Computed values

crystal, symmetry, case, method, calculated band gap [eV]
InGa₂Al₃Sb₆, #156, at 2 gigapascals, r2SCAN, 0.52